Calculated properties

## AsBrCd₃Cl₂ (No. 6), neutral vacant Cl site (2-fold site), 28-atom cell
HISS results
remark: doubtful
calculated widest DOS gap near the Fermi level EF: 1.065 eV

## V8Mo3WNi4 (I4/mmm)
GGA-PBEsol results
remark: doubtful: the cell and its end members may not have kept one structure
alloy formation enthalpy from the P4/mmm parent compounds V₂MoNi and V₂WNi: 0.134 meV per atom